First-principles data

Crystal; Case; Theory; Remark; Infrared intensity (per cell, summed over both in-plane directions) [km/mol]
hydroxylated α-cristobalite SiO2(101) (single silanols, 4.9 OH/nm²); "band of the bend of OH bonded to Si (mixed with the motion of the slab's own bonds; Si-O stretch of OH bonded to Si; 2 modes per cell) at the reacting site before the step O-H* + Hf(NEtMe)4 → O-Hf(NEtMe)3* + HNEtMe, in-plane cell area of 1.6 nm²"; PBEsol; "not checked against measurements; rough, from few k-points"; 110